Task: estimate the r2SCAN on HSE06 geometries result for Ptᵢ in beta-silicon nitride (No. 176) (charge +1, spin 1/2, about Ci symmetry, nucleus: N with 3 Si at 1.77 Å and 1 Pt at 2.40 Å, 2.4 Å from the atom with the most spin, mean of 4 alike) (remark: in a test radical the isotropic part was over 25% off the all-electron value).
Answer: isotropic ¹⁴N hyperfine coupling a 20.2 MHz and axial ¹⁴N hyperfine coupling b (A∥ = a + 2b) 4.43 MHz